[MACE-MPA-0 (machine-learned potential)] Ag₃AuIn₂ (Amm2): bulk modulus = 73 GPa
[DFT (PBEsol)] CNRb (Pmmn): bulk modulus = 15 GPa
[DFT (PBEsol)] GeMoSi₃V (Cm): bulk modulus = 191 GPa
[GFN1-xTB (tight binding)] Ga₄MgO₈Zn (F-43m): bulk modulus = 96 GPa
[MACE-MPA-0 (machine-learned potential)] W2CuRuIr2Rh2 (C222): bulk modulus = 317 GPa
[r2SCAN meta-GGA] AgMgPdZr (F-43m): bulk modulus = 116 GPa
[r2SCAN meta-GGA] AsIn (P4₂/mnm): bulk modulus = 53 GPa [measured: AsIn (zincblende, F-43m): bulk modulus = 60 GPa]
[HSE06 hybrid DFT] CaInNSr₂ (P4/mmm): bulk modulus = 43 GPa
[DFT (PBEsol)] N₂TaTi (P31m): bulk modulus = 282 GPa
[PET-MAD-S 1.6 (machine-learned potential)] B₄C₄CaSr (I422): bulk modulus = 136 GPa
[DFT (PBEsol)] TiNiCu2 (P4/nmm): bulk modulus = 170 GPa
[rVV10] Hf₂S₅TeW (P3m1): bulk modulus = 44 GPa
[DFT (PBEsol)] AsGa₆NP₄ (R3): bulk modulus = 90 GPa
[MACE-MPA-0 (machine-learned potential)] ZrTiNbN3 (Imm2): bulk modulus = 267 GPa
[DFT (PBEsol)] LuRuIrGa2 (I-4m2): bulk modulus = 145 GPa
[PET-OMat-S (machine-learned potential)] Ca₆O₈Zr (Fm-3m): bulk modulus = 94 GPa
[PET-OMAD-S (machine-learned potential)] AsLi₂S₄Zn (I-42m) (remark: doubtful: the cell is unstable against strain in DFT): bulk modulus = 44 GPa
[DFT (PBEsol)] NScZr₃ (Pm-3m): bulk modulus = 133 GPa
[HISS] ClLaO₃Se (P2₁/m): bulk modulus = 43 GPa
[DFT (PBEsol)] Mg2Cd4S3Se3 (P3m1): bulk modulus = 54 GPa
[PET-OMat-S (machine-learned potential)] TiFe4S4 (I4/m): bulk modulus = 77 GPa
[rVV10] NbPt₂S₅Se (P3m1): bulk modulus = 49 GPa
[DFT (PBEsol)] K2GaH5 (P4/mmm): bulk modulus = 21 GPa
[DFT (PBEsol)] F₅HfK (Immm): bulk modulus = 31 GPa